O7Pr3Ta in Cmcm, no. 63 by r²SCAN shifted to the HSE06 gap -> refractive index extrapolated to infinite wavelength 2.05, optical permittivity ε_opt 4.19, 589 nm refractive index 2.09, long-wavelength birefringence 0.024, birefringence at a wavelength of 589 nm 0.027, Abbe number Vd 36